Simulation summary

SrMg2Bi2 (space group P-3m1) by DFT (r2SCAN) -> calculated Eg^dir 1.11 eV
Na2CuAlAs2 (space group P-4m2, No. 115) by hybrid DFT (HSE06) -> calculated Eg^dir 0.90 eV